First-principles data

We ran PBEsol ΔSCF on r2SCAN+rVV10 geometries on a surface Ga atom (bonded to 3 N, and to N of the adsorbate; 1.8 Å below the adsorbate-free surface's top heavy atom) beside the adsorbed product of the step NH2* + aniline → NHPh* + NH3 on GaN(10-10), with one NH2 on each top Ga and one H on each top N (coverage 1.01 per nm²) (remark: its lab check passed, but had no case like this; the product may have lower forms) and found that its gallium 2p3/2 core-electron binding energy shift (ΔCEBE) from the same level in the substrate is 0.12 eV.
We ran a mean-field microkinetic model on rev-vdW-DF2 (worse than guessing on published processes) on thermal ALD of Ru on Ru(0001) from Ru(MeCp)2, then O2, then H2 (doses: 10 Pa for 2 s then 100 Pa for 10 s then 100 Pa for 10 s, with 5 s purges) (remark: this model missed its lab check; the model has no sink for the precursor's carbon, so any that stays limits growth; rests on which adsorbates are assumed to crowd each other; the precursor may go on decomposing, so the real window may end far lower; the film may be impure) and found that its minimum temperature of the ALD window, scanned from 50 to 400 °C is 200 °C.